First-principles data

According to r2SCAN, WRu7 (space group P-6m2) (at 600 K) (remark: metallic, and in good metals electrons carry most of the heat; by r2SCAN, their part is 51 W/(m K) at 300 K; the lattice part leaves out scattering by electrons, so may be too high) has a κph of 9.3 W/mK, a kL (no isotope scattering) of 11 W/mK, a lattice thermal conductivity of a polycrystal with 100 nm grains of 7.6 W/mK, a lattice contribution to the thermal diffusivity of 3.2 mm²/s, a volumetric specific heat at constant volume of 2.95 MJ/(m³ K) and a mode-heat-capacity-weighted average anharmonic linewidth as a percentage of frequency of 0.56.

According to r2SCAN, Ga1 N1 O1 Zn1 (space group No. 29) has a pressure derivative of the highest mode frequency of 5.1 cm-1/GPa, a Grüneisen parameter γi of the highest-wavenumber mode of 1.22, a lowest mode Grüneisen constant from 50 cm-1 upwards of -0.8 and a bulk modulus of 170 GPa.

At the r2SCAN + spin-orbit coupling level, electrons in Ga1 In1 S5 Sr2 (space group No. 36) shows a max. power factor/τ (Seebeck magnitude ≥ 100 μV/K, T = 300 K) of 5.4 ×10¹⁰ W/(m K² s).

According to r2SCAN, Hf2 Ni1 Ru1 Sb2 (space group No. 122) has a phonon contribution to the Helmholtz free energy (T = 50 K) of 29 meV per atom, a phonon contribution to the Helmholtz free energy (T = 100 K) of 26 meV per atom, a phonon contribution to the Helmholtz free energy (T = 200 K) of 7 meV per atom, a phonon contribution to the Helmholtz free energy (T = 298 K) of -23 meV per atom, a phonon contribution to the Helmholtz free energy (T = 600 K) of -158 meV per atom and a phonon contribution to the Helmholtz free energy (T = 1000 K) of -397 meV per atom.

At the r2SCAN+U level, Fe1 Ga1 Ni1 O4 (space group No. 74) (T = 300 K) shows a κph of 28 W/mK, a kL (no isotope scattering) of 28 W/mK, a lattice thermal conductivity of a polycrystal with 100 nm grains of 11 W/mK, a lattice contribution to the thermal diffusivity of 9.1 mm²/s, a volumetric specific heat at constant volume of 3.06 MJ/(m³ K) and a mode-heat-capacity-weighted average anharmonic linewidth as a percentage of frequency of 1.2.

At the r2SCAN+U level, Cr1 Ga1 O4 Zn1 (space group No. 74) (T = 600 K) shows a 50% quantile of the κL-weighted phonon frequency distribution of 70 1/cm and a 90% quantile of the κL-weighted phonon frequency distribution of 199 1/cm.

At the r2SCAN level, triclinic SmBO3 shows a maximum phonon wavenumber of 1462 1/cm, a highest zone-center longitudinal optical phonon frequency of 1462 1/cm, a mean phonon frequency of 499 1/cm, a Debye characteristic temperature from the first moment of the phonon spectrum of 957 K, a widest gap in the phonon density of states of 213 1/cm and a zero-point energy of 92.7 meV per atom.

According to r2SCAN, Ag2 Ga2 S1 Se3 (space group No. 5) (T = 300 K) has a κph of 0.58 W/mK, a kL (no isotope scattering) of 0.58 W/mK, a lattice thermal conductivity of a polycrystal with 100 nm grains of 0.51 W/mK, a lattice contribution to the thermal diffusivity of 0.35 mm²/s, a volumetric specific heat at constant volume of 1.64 MJ/(m³ K) and a mode-heat-capacity-weighted average anharmonic linewidth as a percentage of frequency of 5.0.